First-principles data

We ran r2SCAN on InAlO3 in R-3, #148 and found that its position of the strongest Raman peak is 693 cm⁻¹, its integrated intensity of the strongest Raman line as a percentage of the total is 55, its absolute Raman scattering efficiency of the strongest line is 140 ×10⁻⁹ per cm per sr, its combined scattering efficiency of all Raman-active modes is 250 ×10⁻⁹ per cm per sr and its orientationally averaged clamped-ion permittivity is 3.78.